DFT results

crystal	space group	functional	volume per atom [Å3/atom]
CaInCl6	Fm-3m	PET-MAD-S 1.6 (machine-learned potential)	35.9
TiNb3C3	R3m	PET-MAD-S 1.6 (machine-learned potential)	12.4